DFT results

At the PBE+D3(BJ) level, In4Se3S [P3m1] shows a bulk modulus of 27 GPa.